| Formula | Symmetry | System | Theory | Remark | Result |
|---|---|---|---|---|---|
| clean (10$\bar{1}$0) surface of GaN | - | surface N atom (bonded to 3 Ga, and to Al of the adsorbate; level with the adsorbate-free surface's top heavy atom) beside reacted AlMe2(OiPr) (split into C4H10AlO (on Ga and N) and CH3 (on Ga)), coverage = 1.01/nm2 | PBEsol ΔSCF on r²SCAN+rVV10 geometries | its lab check passed, but had no case like this; other products may be lower | core-level N 1s binding energy (from the vacuum level of the adsorbate-free surface, calibrated to one measured line) 401.79 eV; core-level N 1s binding-energy shift (relative to the substrate's own line) -0.29 eV |
| zircon-type ZrSiO$_{4}$ | - | Be dopant on a Si site | r²SCAN with HSE06 band edges + a polaron self-interaction correction | a charge may not be stable; the host's gap may be too narrow; the carriers probably lie mostly on the host's atoms | transition level above valence band (-1/-2) 1.82 eV; transition level below conduction band (-1/-2) 4.62 eV |
| scandium at the coincidence-lattice interface of molybdenum (110) with the nitrogen-terminated (111) face of TiN | - | Γ = 1/0.98 atoms/nm², 14:13 interface supercell, twisted by 0.8°, TiN lattice strained 0.2% and -2.7% | r2SCAN meta-GGA | not checked against measurements; an idealized interface, with no sites tried inside the TiN | segregation energy from a substitutional site in bulk Mo (negative if bound) (most stable site) -2.01 eV |
| amine-functionalized monoclinic HfO$_{2}$(001) bearing 3.8 bridging NH$_{2}$ and 3.8 bridging OH groups per square nanometer | - | surface Hf atom (bonded to 5 O and N, and to O of the adsorbate; 1.2 Å below the adsorbate-free surface's top heavy atom) beside intact adsorbed EtOH, coverage = 0.95/nm2 | r²SCAN ΔSCF on r²SCAN+rVV10 geometries | its lab check passed, but had no case like this; the surface is metastable, as it has a lower form; its calibration, in a metal, may not carry over; less sure for a transition metal in a compound | core-level Hf 4f7/2 binding energy (from the vacuum level of the adsorbate-free surface, calibrated to one measured line) 20.65 eV |
| clean (100) surface of germanium with p(2×2) ordering of buckled dimers | - | intact adsorbed WF6, coverage = 0.78/nm2 | r²SCAN on r²SCAN+rVV10 geometries | partly dissociated, with a bond stretched by over 18% | shift of the vacuum level by the adsorbate (relative to the adsorbate-free surface) 0.79 eV |
| reaction 1/2 [ScI3]2(g) + 6 SiH2I2(g) → ScSi(s) + 5 SiHI3(g) + 7/2 H2(g) | - | - | RPBE//rev-vdW-DF2 | this method missed its lab check, putting depositions too far uphill | electronic reaction energy 1.53 eV; reaction free energy with each gas at 1 bar (200 °C) 0.68 eV; reaction free energy with each gas at 1 bar (300 °C) 0.53 eV; reaction free energy with each gas at 1 bar (400 °C) 0.36 eV |
| amorphous In-Ga mixed oxide with a molar In-to-Ga ratio of 1:1 | - | O atom (bonded to 3 In and 1 Ga; 3.49 Å from the defect) at interstitial H (charge -1; as a hydroxyl; nearest metals Ga at 2.3 Å, Ga at 2.6 Å, In at 2.6 Å, Ga at 2.6 Å and In at 2.7 Å) | r2SCAN meta-GGA | not checked against measurements; a learned potential made the glass; metals trap two of the electrons, and in HSE06 such forms are almost never as stable as charge +1; includes a lasting rearrangement of the glass; without the cell's charged background, about 0.2 eV higher per unit of positive charge; with the core hole its sign may differ | initial-state O 1s binding-energy shift (relative to its element's mean in the defect-free film) -0.20 eV; initial-state O 1s binding-energy shift (relative to the same atom without the defect) 0.34 eV |
| reaction Al(CH3)3* → Al(CH3)2* + CH3* on Al-terminated RuAl(100) precovered with 1.9 tmm per nm² | - | 1.07 nm² cell, tmm: trimethylenemethane | rev-vdW-DF2 | this method puts whole depositions too far uphill | reaction energy (each species adsorbed separately) 0.31 eV |
| titanium diboride (TiB$_{2}$) | P6/mmm, hexagonal | N trapped at a vacancy of Ti | PBEsol on rescaled r²SCAN geometries | not checked against measurements | log10 of the vacancies per host atom needed to trap half of the N (100 °C) -29.5; log10 of the vacancies per host atom needed to trap half of the N (400 °C) -16.8; log10 of the vacancies per host atom needed to trap half of the N (800 °C) -10.8 |
| bixbyite indium oxide | Ia$\bar{3}$, cubic | Cd dopant on an In site, indium site having 6 oxygen neighbours, mean distance 2.19 Å, excess of spin-up over spin-down worth 2 μB at charge +1 and 1 μB at charge 0 | HSE06 + one-dimensional multiphonon theory | the same atoms are lower as another defect; from an extrapolated curve; other routes probably dominate; such values missed their lab check badly, and real capture can be far faster | direct multiphonon capture cross-section at 300 K (electron capture at charge +1) 7.2e-23 cm²; direct multiphonon capture cross-section at 150 K (electron capture at charge +1) 4e-24 cm²; direct multiphonon capture cross-section at 450 K (electron capture at charge +1) 1e-21 cm²; direct multiphonon capture coefficient at 300 K (electron capture at charge +1) 1.8e-15 cm³/s; activation energy of the capture cross-section near 300 K (electron capture at charge +1) 0.15 eV |
| platinum dialuminide (PtAl$_{2}$) | Fm$\bar{3}$m, cubic | dissolved Zr, chemical-potential range limited by precipitation of the pure elements or by vacancies forming spontaneously, without other compounds as competing phases | PBEsol on r²SCAN geometries | the same calculation in r2SCAN missed its lab check | equilibrium activation energy of diffusion by Al vacancies, from its most stable site (Pt-rich) 1.96 eV; equilibrium activation energy of diffusion by Al vacancies, from its most stable site (Al-rich) 3.26 eV |
| amorphous In-Ga mixed oxide with a molar In-to-Ga ratio of 2:1 | - | In atom (bonded to 6 O; to 5 O without the defect; 3.99 Å from the defect) at interstitial H (charge -1; as H on metal; nearest metals In at 1.8 Å, In at 2.0 Å, Ga at 2.4 Å, Ga at 3.3 Å and Ga at 3.6 Å) | HSE06 on r²SCAN geometries | such values missed their lab check, which had only other elements; a learned potential made the glass; usually not the lowest form at this charge | quadrupole coupling C_Q of ¹¹⁵In 258 MHz |
| reaction Al(CH$_{3}$)$_{2}$I* → Al(CH$_{3}$)$_{2}$* + I* on Al-terminated D023-ZrAl$_{3}$(110) | - | - | r²SCAN+rVV10//rev-vdW-DF2 | the same calculation in rev-vdW-DF2 missed its lab check | activation barrier from the adsorbed reactant 0.08 eV; energy of the transition state relative to the gas-phase reactant -1.53 eV |
| clean Ru(0001) surface after addition of 15.9 O/nm² | - | recoil ejection of O from the surface, primary knock-on atom O in the topmost position, 3 O–Ru bonds to the slab, directed along the normal toward vacuum, 0.76 nm² cell, 0 K | r2SCAN meta-GGA | - | mean length of its O-Ru bonds to the surface (before the kick) 1.97 Å; Bader charge of the kicked O (before the kick) -0.70 e; mean Bader charge of the Ru bonded to it (before the kick) 0.69 e |
| CH3O adsorbed on Ir(100) | - | - | RPBE//rev-vdW-DF2 | the same calculation in rev-vdW-DF2 missed its lab check | formation energy (against CH4(g), H2O(g) and H2(g)) 1.40 eV |
| pristine (0001) facet of α-phase Al$_{2}$O$_{3}$ | - | surface O atom (bonded to 5 Al; 2.2 Å below the adsorbate-free surface's top heavy atom; one of 2 alike) beside intact adsorbed SnCl4, coverage = 0.73/nm2 | HSE06 ΔSCF on r²SCAN+rVV10 geometries | its lab check passed, but had no case like this; partly dissociated, with a bond stretched by over 18%; at best metastable, as a reacted form is lower | core-level O 1s binding energy (from the vacuum level of the adsorbate-free surface, calibrated to one measured line) 535.63 eV; core-level O 1s binding-energy shift (relative to the substrate's own line) 0.40 eV |
| single O atom inserted into amorphous Ta$_{50}$N$_{32}$O$_{18}$ | - | not ZPE-corrected, mean across cells | RPBE on rescaled r²SCAN geometries | not checked against measurements; the glass itself settled at a site, which makes this unsure; a most stable site has a host atom moved to another place, and a lower one may have been missed; the chain of hops may not join up in DFT; exchange with the host's own atoms wasn't searched, and may be easier; for H in metallic glasses such barriers are mostly above the measured ones; a learned potential made the glass | activation energy of diffusion 2.27 eV |
| a-In–Ga–Zn–O with cation ratio In:Ga:Zn = 2:3:1 | - | O atom (bonded to 1 In, 1 Ga and 1 Zn; 3.40 Å from the defect) at an O vacancy holding one H (charge +1; as H on metal; the missing O was bonded to 2 In and 2 Ga; nearest metals Ga at 1.9 Å, In at 2.3 Å, Ga at 2.5 Å, In at 2.8 Å and Ga at 3.6 Å) | r2SCAN meta-GGA | such values missed their lab check; a learned potential made the glass | quadrupole coupling C_Q of ¹⁷O 4.64 MHz; field-gradient asymmetry η 0.32 |
| amorphous In-Ga oxide (In:Ga = 1:2) | - | 13 O atoms (those within 4 Å of the defect) at interstitial H (charge -1; as H on metal; nearest metals Ga at 1.7 Å, In at 1.9 Å, Ga at 3.1 Å, Ga at 3.2 Å and In at 3.2 Å) | r2SCAN meta-GGA | not checked against measurements; a learned potential made the glass; usually not the lowest form at this charge; includes a lasting rearrangement of the glass; without the cell's charged background, about 0.2 eV higher per unit of positive charge | mean initial-state O 1s binding-energy shift (relative to the same atoms without the defect) -0.03 eV |
| bare Cu(111) | - | C atom (bonded to 2 H, N and C; one of 4 alike) of intact adsorbed SiH2(NEt2)2, coverage 0.67 per nm² | r²SCAN ΔSCF on r²SCAN+rVV10 geometries | its lab check passed, but had no case like this | core-level C 1s binding energy (from the Fermi level, calibrated to one measured line) 285.90 eV |
| amorphous SiO2 with 4.1 OH per nm² | - | band of the wag of CH2 bonded to C and N (one mode per cell) at the reacting site after the step (O)2Hf(NEtMe)2* + H2O → (O)2Hf(NEtMe)(OH)* + HNEtMe (earlier: Hf(NEtMe)4 binds at O-H and loses NEtMe as HNEtMe, then the grafted group loses NEtMe as HNEtMe to another O-H), 1.5 nm² cell | DFT (PBEsol) | not checked against measurements; one small patch, and a learned potential made the glass; the product may have lower forms | infrared intensity (per cell, field normal to the surface) 0.5 km/mol |
| WOF$_{4}$ + SiH(CH$_{3}$)$_{3}$ → WH(O)F$_{3}$ + SiF(CH$_{3}$)$_{3}$ ligand-exchange transition state in the gas phase | - | on the S = 0 spin surface | ωB97X-D3(BJ) | - | Si-F distance (forming bond) 1.99 Å; Si-F Mayer bond order (forming bond) 0.43 |
| amorphous In-Ga-Zn oxide (In:Ga:Zn = 1:2:1) | - | O atom (neighbours Ga at 1.80 Å (which has 4 O), Zn at 1.90 Å (4 O), Zn at 1.93 Å (4 O)), defect-free, quenched sample 6, 1 eV broadening, energy scale calibrated to ZnO's measured peak | r²SCAN with a full core hole | not checked against measurements; a learned potential made the glass | peak cross-section of the O K-edge absorption (1st of 2 peaks) 1.21 Mb; peak cross-section of the O K-edge absorption (2nd of 2 peaks) 0.92 Mb |
| held-flat layered hexagonal Al$_{0.75}$Sc$_{0.25}$N with 6.25% O substituting on the anion sublattice and 2.08% charge-compensating vacancies on the cation sublattice | - | epitaxially strained to the (0001) plane of the wurtzite phase at 0% biaxial strain, single Al$_{35}$Sc$_{12}$N$_{45}$O$_{3}$ SQS | r²SCAN+rVV10 | - | effective coordination number of O 2.4; mean bond length of O 1.845 Å |
| SiH$_{3}$Cl coadsorbed with a pre-existing CH$_{3}$CH(CH$_{3}$)O adlayer (4.4 per nm²) on Si-terminated C54-TiSi$_{2}$(111) | - | slab cell with a surface area of 1.36 nm² | r²SCAN+rVV10//rev-vdW-DF2 | the same calculation in rev-vdW-DF2 missed its lab check on clean surfaces; the surface itself rearranges; the layer rearranges into a lower form than its reference; an adsorbed state may be short-lived; the search may have missed a lower arrangement of the layer | adsorption energy (negative if bound) -0.21 eV |
| adsorbate-free Mo(110) | - | band of the C-C stretch of CH3 bonded to C (mixed with the symmetric N-C stretch of CH bonded to two C and N; the 3rd highest in wavenumber of 3 such; one mode per cell) at the reacting site after the step SiH3(NiPr2) → SiH3* + NiPr2*, 1.1 nm² per periodic cell | DFT (PBEsol) | such values missed their lab check in r2SCAN+rVV10; the product may have lower forms | harmonic wavenumber 755 cm-1 |
| a 6-atom Bi cluster on bare GaAs(110) | - | lowest form found, unreacted with the surface | rev-vdW-DF2 | the same calculation in r2SCAN+rVV10 missed its lab check | binding energy per atom against isolated adatoms (positive if bound) 0.75 eV; energy to detach one atom as an isolated adatom 1.14 eV; binding energy per atom against free atoms (positive if bound) 2.79 eV; energy to split into adsorbed clusters of 4 and 2 atoms 0.91 eV; energy to split into adsorbed clusters of 3 and 3 atoms 1.84 eV |
| 4H-silicon carbide | - | Ti dopant on a Si site next to a Be dopant on a Si site, 4H polytype, charge 0, spin 1, on the hexagonal site of Si and the quasi-cubic site of Si, about Cs symmetry, nucleus: C with 4 Si at 1.89 to 1.90 Å, 3.01 Å from the atom with the most spin, mean of 2 alike | r²SCAN on HSE06 geometries | in a test radical the isotropic part was over 25% off the all-electron value | isotropic ¹³C hyperfine coupling a 7.17 MHz; axial ¹³C hyperfine coupling b (A∥ = a + 2b) 4.00 MHz |
| a-In–Ga–Zn–O with cation ratio In:Ga:Zn = 1:4:1 | - | O atom (bonded to 2 Ga and 1 Zn; 2.48 Å from the defect) at an O vacancy (charge +2; the missing O was bonded to 2 Ga and 1 Zn; nearest metals Ga at 1.6 Å, Ga at 2.4 Å, Zn at 2.7 Å, Ga at 3.0 Å and Ga at 3.5 Å) | r2SCAN meta-GGA | not checked against measurements; a learned potential made the glass; includes a lasting rearrangement of the glass; without the cell's charged background, about 0.2 eV higher per unit of positive charge; with the core hole its sign may differ | initial-state O 1s binding-energy shift (relative to its element's mean in the defect-free film) 0.14 eV; initial-state O 1s binding-energy shift (relative to the same atom without the defect) 0.55 eV |
| HZO (HfZrO$_{4}$) | Pc, monoclinic | W dopant on a Hf site next to a Ga dopant on a Hf site, polar orthorhombic phase, Hf and Zr in alternate (001) planes, charge 0, spin 1/2, about C1 symmetry, nucleus: O with 1 Ga at 2.07 Å, 2 Zr at 2.17 to 2.32 Å and 1 W at 2.21 Å, 2.21 Å from the atom with the most spin | HSE06 hybrid DFT | - | isotropic ¹⁷O hyperfine coupling a -1.50 MHz; axial ¹⁷O hyperfine coupling b (A∥ = a + 2b) -4.05 MHz; quadrupole coupling eQVzz/h of ¹⁷O -1.91 MHz; field-gradient asymmetry η 0.57; net spin on the atom (in its Voronoi cell) 0.029 electrons; net p spin on the atom (in its PAW sphere) 0.011 electrons |
| initially bare diamond(100), with symmetric dimers (2×1), after adsorbing 1.0 HCl per nm² | - | 1.01 nm² slab cell | r²SCAN+rVV10 | from a provisional projection; r2SCAN+rVV10's magnetism here may be an artefact | mean Cl-C ICOHP (added Cl bonded to 1 C) -8.26 eV; mean Cl-C bond order ICOBI (added Cl bonded to 1 C) 0.96 |
| F diffusion along the Σ3(111)[1$\bar{1}$0] symmetric tilt GB in fcc Rh | - | - | RPBE | the same calculation in r2SCAN missed its lab check | migration barrier of the pair of substitutional F and a vacancy on Rh sites (along [1-10]) 1.64 eV; migration barrier of the pair of substitutional F and a vacancy on Rh sites (along [11-2]) 1.64 eV; migration barrier of the interstitial F (along [1-10]) 0.68 eV; migration barrier of the interstitial F (along [11-2]) 0.68 eV |